DFT results

Task: estimate the DFT (LDA) result for the (11-20) surface of CuPt-ordered InAlP2 (R3m) (4.0 Å film).
Answer: EA 3.99 eV

Task: estimate the DFT-PBEsol result for ZrTiS4 (010) (P2_1/m) (3.7 Å thick film).
Answer: EA 4.99 eV